DFT results

compound & symmetry & case & method & remark & result \\
\hline
antiperovskite Sr3SnO & Pm-3m & Se substituting for Sn, 1 in 8 & PBEsol & doubtful: the moment doesn't fit the electron count, so bands are partly filled on this k-mesh & net spin magnetization integrated over the cell 0.559 μB; maximum spin magnetic moment on a single atom 0.016 μB \\
ordered Zr$_{0.5}$Ti$_{0.5}$As & P$\bar{3}$m1, #164 & - & HSE06 & doubtful: it includes the strain energy of another functional's geometry & E$_{f}$ -1.19 eV/atom \\